First-principles data

[transition-state theory on rev-vdW-DF2//r2SCAN+rVV10] bare (111) face of copper, reaction [C4H9S]* + HfI4 → I* + [C4H9S]HfI3 at a full inhibitor layer of butanethiol (bound by BuSH → C4H9S* + ½ H2; 6.1 per nm²), less one molecule per cell,, 1.48 nm² supercell, gas pressure 10 Pa (remark: not checked against measurements; from a constrained structure, not a true saddle; the separated products may be too high; with estimated vibrations): log₁₀ of the net reaction rate per surface site (s⁻¹) at 150 °C, side reactions ignored = -15.4, log₁₀ of the net reaction rate per surface site (s⁻¹) at 250 °C, side reactions ignored = -12.7, log₁₀ of the net reaction rate per surface site (s⁻¹) at 350 °C, side reactions ignored = -10.9
[transition-state theory on rev-vdW-DF2//r2SCAN+rVV10] amorphous HfO2 surface with 6.7 F atoms per nm², reaction HfCp(NMe2)3 → Hf(C5H5)(NMe2)2* + NMe2* (HfCp(NMe2)3 = (cyclopentadienyl)tris(dimethylamido)hafnium), 1.19 nm² supercell, gas pressure 10 Pa (remark: this method missed its lab check on sticking probabilities; a higher saddle may lie on the way; no saddle was found; one patch of a glass that a learned potential made; the slab has a lower form): log10 of the forward turnover frequency in s⁻¹ at 250 °C, neglecting the reverse reaction = 4.1